1. low-density non-crystalline InGaZnO$_4$ (mass density 4.75 g/cm³), O atom (neighbours Ga at 1.80 Å (which has 4 O), Zn at 1.95 Å (4 O), In at 2.13 Å (5 O)), pristine, quenched model 7: LAK ΔSCF on r²SCAN geometries (remark: not checked against measurements; a learned potential made the glass) core-level O 1s binding-energy shift (relative to its element's mean in the defect-free film) -0.25 eV